Calculated properties

CoAl$_3$ (P6$_3$/mmc) was studied in WC, where its electronic density of states near the Fermi level (within about 0.2 eV) equals 0.202 states/eV per atom. The (1 1 0) facet of Mg$_4$In$_3$Ga (P4/mmm) (9.1 Å thick) was studied in r2SCAN, where its electronic density of states near the Fermi level (within about 0.2 eV) equals 0.416 states/eV per atom. Within HSE06, the (1 0 0) facet of W$_2$B$_3$ (Imm2) (6.1 Å thick) is found to have an electronic density of states near the Fermi level (within about 0.2 eV) of 0.180 states/eV per atom. Within PBEsol, the (0 1 0) facet of Sc$_6$SbSe$_5$ (C2/m) (17.4 Å thick) is found to have an electronic density of states near the Fermi level (within about 0.2 eV) of 0.538 states/eV per atom. The (1 0 0) facet of LuAu$_3$ (Pmmn) (9.8 Å thick) was studied in r2SCAN (remark: doubtful), where its electronic density of states near the Fermi level (within about 0.2 eV) equals 0.343 states/eV per atom. NiCu (R$\bar{3}$m) was studied in r²SCAN+rVV10, where its electronic density of states near the Fermi level (within about 0.2 eV) equals 0.915 states/eV per atom, its mean Fermi speed equals 3.271 10⁵ m/s, its degree of spin polarisation around E$_F$ equals -66.57 % and its maximum spin magnetic moment on a single atom equals 0.691 μ_B. The (1 1 0) facet of Ni$_3$Fe (P4/mmm) (5.2 Å thick) was studied in PBEsol, where its electronic density of states near the Fermi level (within about 0.2 eV) equals 1.344 states/eV per atom, its degree of spin polarisation around E$_F$ equals -68.92 % and its maximum spin magnetic moment on a single atom equals 3.017 μ_B. Within HSE06, HfNi$_8$ (I4/mmm) is found to have an electronic density of states near the Fermi level (within about 0.2 eV) of 0.300 states/eV per atom, a degree of spin polarisation around E$_F$ of -38.16 % and a maximum spin magnetic moment on a single atom of 0.681 μ_B. The (10$\bar{1}$0) facet of Sc$_2$InN (P6$_3$/mmc) (14.0 Å thick) was studied in HSE06, where its electronic density of states near the Fermi level (within about 0.2 eV) equals 0.470 states/eV per atom. Within r²SCAN+SOC, the (1 1 0) facet of AuAgCu$_2$ (Pmmm) (8.8 Å thick) (remark: doubtful) is found to have an electronic density of states near the Fermi level (within about 0.2 eV) of 0.394 states/eV per atom. The (0 1 0) facet of HfPt$_3$Pd$_4$ (Immm) (9.9 Å thick) was studied in TM, where its electronic density of states near the Fermi level (within about 0.2 eV) equals 0.835 states/eV per atom. Within PBEsol, the (1 0 1) facet of Ca$_4$La$_2$As$_3$O$_2$ (I4/mmm) (8.9 Å thick) is found to have an electronic density of states near the Fermi level (within about 0.2 eV) of 0.551 states/eV per atom. Within optB88-vdW, PtPd$_2$Au (R$\bar{3}$m) is found to have an electronic density of states near the Fermi level (within about 0.2 eV) of 1.499 states/eV per atom and a mean Fermi speed of 3.034 10⁵ m/s. Within HSE06, the (11$\bar{2}$0) facet of HfTi$_3$C$_2$N$_2$ (R3m) (7.7 Å thick) is found to have an electronic density of states near the Fermi level (within about 0.2 eV) of 0.255 states/eV per atom. Within LDA, a nanosheet of PVS$_4$ (C2/m) (2-layer-thick film) is found to have an electronic density of states near the Fermi level (within about 0.2 eV) of 0.456 states/eV per atom and a maximum spin magnetic moment on a single atom of 0.004 μ_B. The (0 1 0) facet of ScHf$_5$C$_6$ (C2/m) (4.9 Å thick) was studied in r²SCAN+SOC, where its electronic density of states near the Fermi level (within about 0.2 eV) equals 0.448 states/eV per atom.